compound  symmetry  case  functional  remark  density of electronic states g(E) within roughly 0.2 eV on either side of the Fermi level [states/eV per atom]
BeGeCTe  I2_12_12_1, No. 24  -0.8% [100] uniaxial strain  DFT (PBEsol)  doubtful  0.162
WReS2Se2  P3m1, No. 156  -  PBE+D3(BJ)  -  0.492